formula & symmetry & method & remark & N(E) within ~0.2 eV of E$_{F}$ [states/eV per atom] \\
\hline
V$_{2}$TlS$_{2}$ & I4/mmm, #139 & PBE & doubtful & 0.234 \\